Calculated properties

We ran r²SCAN+D3 on BaV6O11 (No. 194) and found that its single-crystal elastic constant C33 is 301 GPa, its single-crystal elastic constant C44 is 99.2 GPa and its single-crystal elastic constant C66 is 91.2 GPa.